Q: What does r²SCAN give for an O atom (bonded to 2 Ga and 1 Zn; 2.94 Å from the defect) at an O vacancy (charge 0; the missing O was bonded to 1 In, 1 Ga and 2 Zn; nearest metals In at 1.6 Å, Zn at 1.8 Å, Ga at 2.3 Å, Zn at 2.8 Å and Ga at 3.4 Å) in a-InGaZnO<sub>4</sub> cooled at a rate of 270 × 10¹² K/s (remark: not checked against measurements; a learned potential made the glass; with the core hole its sign may differ)?
A: The O 1s binding energy shift in the initial-state approximation, relative to the O mean in the pristine film is 0.06 eV and the ΔE<sub>B</sub>(O 1s, initial state) with respect to the same site in the defect-free cell is 0.22 eV.